Simulation summary

* niningerite (magnesium monosulfide): optB88-vdW (remark: doubtful: the result may have an error that comes from the set-up or the analysis) average electron effective mass 0.35 m0
* GeHfO₄ (P6₃mc): GGA-PBEsol average electron effective mass 0.74 m0